Computed values

At the GGA-PBEsol level, Te-site S (STe) in a sheet of Zr₃Se₄Te₂ (16.7% S) shows a work function Φ of 5.2 eV.

At the optB86b-vdW level, Bi substituting for Mo in W2TiMoS8 (space group P3m1) (1 in 4) shows an electronic density of states near the Fermi level (within about 0.4 eV) of 0.252 states/eV per atom.

According to HSE, ordered RbAgCd₀.₅Hg₀.₅Se₂ (space group C222) has a Debye temperature from elastic constants of 142.1 K.

According to HSE, the NiFe₂As (100) surface (space group I4/mmm) (3.5 Å film) has a magnetic moment of 1.7 μB per atom.

According to r²SCAN, a neutral C vacancy defect (VC) (site 3 of 3) in Nb₅HfC₃N₃ (space group P3m1) (48-atom cell, from the pure elements) has an E_form of 1.3 eV.

According to GGA-PBEsol, Pb₄Ir (space group P4/nbm) has a volume of 26 Å³ per atom.

At the r2SCAN+rVV10 level, the (010) surface of CaMg5Cu2 (space group Immm) (12.3 Å film) shows a surface energy of 0.9 J m⁻².

According to r²SCAN, CoFe₃ (space group P4/nmm) has an E_form of -0.1 eV per atom.

According to EAM (force field), the NiPtCo₂Fe₂ (112̄0) surface (space group P3̄m1) (8.1 Å film) has a surface energy of 2.1 J m⁻².

At the r²SCAN level, BiCuO₃ (space group P2₁/c) shows a calculated bandgap of 0.7 eV.

At the HISS level, the Ca₂BN₂F (001) surface (space group Pnma) (14.9 Å film) shows a calculated Eg^dir of 4.014 eV.

At the r²SCAN level, ordered NaLuSe₁.₂₅S₀.₇₅ (space group Cm) shows an E_form of -2.0 eV per atom.

According to GGA-PBEsol, the (010) surface of KCNSe (space group P21/c) (7.5 Å film) has an electron affinity of 1.6 eV.

According to r²SCAN, neutral antisite Sn on the Si sublattice (SnSi) (site 9 of 10) in SnGe₃Si₁₀ (space group R3m) (42-atom cell) has an average nearest-neighbor outward relaxation at the defect site of 0.170 Å and a largest displacement of a host atom of 0.176 Å.

At the GGA-PBEsol level, Pd-site Zn (ZnPd) (14-fold site) in In₃AuPd₅ (space group P6₃/mcm) (1 in 20) shows a ΔE_sub of 0.1 eV.

At the r²SCAN level, a (100) film of Sc2Au2Zn3 (about 9 Å thick (on the ordered crystal's own axes)) shows a work function Φ of 3.7 eV.

At the PET-MAD-S 1.6 (machine-learned potential) level, the BiSnAuPd (112̄0) surface (space group P3m1) (4.3 Å film) shows a surface energy of 0.6 J m⁻².

At the GGA-PBEsol level, Ni₅Pt₂Fe₃ (space group P4/mmm) shows a minimum optical phonon frequency ω_min at the Γ point (imaginary modes negative) of 50.94 cm^-1.

At the BEEF-vdW level, the SnFeRuZr (110) surface (space group F4̄3m) (8.9 Å film) (remark: doubtful: it includes the strain energy of another functional's geometry) shows a surface energy of 1.8 J m⁻².

At the GGA-PBEsol level, wolframite-type TaGaO₄ shows a static dielectric constant ε0 of 23.

At the CHGNet 0.3.0 (machine-learned potential) level, the GdP₅ (001) surface (space group P2₁/m) (5.2 Å film) (remark: doubtful: the cells may differ in a second way, such as a distortion that only some of them made, so their differences needn't come from the stated change) shows a surface energy of 0.3 J m⁻².

According to PET-MAD-S 1.6 (machine-learned potential), MgBa₈ (space group I4/mmm) has an E_form of 0.0 eV per atom.

According to PET-OMat-S (machine-learned potential), TlAlNi₃Y (space group Imma) has a bulk elastic modulus of 113 GPa.

At the r²SCAN level, ordered IrGa₀.₇₅Al₀.₂₅ (space group P4/mmm) shows a unit-cell edge length a of 2.984 Å and a unit cell dimension c of 12.36 Å.

At the PET-MAD-S 1.6 (machine-learned potential) level, a neutral Y-on-Al antisite in Y3Ag2Al (space group P-3m1) (36-atom cell, from the pure elements) shows an E_form of 2.3 eV.

According to r²SCAN, Al₃Mo₂V₂ (space group R3̄m) has an electronic density of states near the Fermi level (within about 0.2 eV) of 0.753 states/eV per atom.

According to HSEsol, the (110) surface of LaHfRh2 (space group P4/mmm) (6.9 Å film) has a calculated bandgap of 0.0 eV.

According to r²SCAN, W-site Pt (PtW) in WB (space group C2/c) (1 in 14) has a unit-cell edge length a of 3.184 Å, a unit cell dimension b of 8.445 Å, a unit cell dimension c of 3.090 Å, a mean dopant–neighbour distance over the 7 closest atoms of 2.377 Å and a volume change per atom of 0.416 %.

At the PBEsol+DMFT level, Fe-site Zn (ZnFe) in AlFe₂Ge (space group P4/mmm) (1 in 16) (remark: doubtful: the result may owe much to the strain of another method's geometry) shows a largest long-lived d-shell local moment in the paramagnetic state of 0.384 μB and a maximum instantaneous local moment of a d shell of 1.693 μB.

At the HSE level, a neutral Ca vacancy defect (VCa) in Mg₄Ca₃ (space group P6₃/m) (28-atom cell, Mg-rich) (remark: doubtful: it includes the strain energy of another functional's geometry) shows an E_form of 0.7 eV.

According to r2SCAN+SOC, the (101) surface of bct Sn (space group I4/mmm) (10.3 Å film) has a surface energy of 0.3 J m⁻². When Sn (I41/amd) is measured, the mean surface energy is 0.685 J/m² (in Sn vapour, wire stretching).

According to GGA-PBEsol, a neutral Pd vacancy defect (VPd) in In₄Ag₂PdLa (space group R3̄m) (32-atom cell, from the pure elements) has an E_form of 1.1 eV.